Calculated properties

compound & theory & shortest interatomic distance across the interface [angstrom] & interface dipole Δ [eV] \\
\hline
dimolybdenum nitride (001) [I4$_1$/amd]/Nb$_2$Se$_9$(001) [P$\bar{1}$] interface & r²SCAN+rVV10 & 2.11 & -1.25 \\